cubic La₆PrTe₈ (space group Fm-3m) / Meep, on r2SCAN / WGP ER (λ = 365 nm): 9.7 dB / wire-grid polarizer transmittance at 365 nm: 79 %
triclinic I₃TeTl (space group P1) / HSE06 / theoretical energy gap: 2.0 eV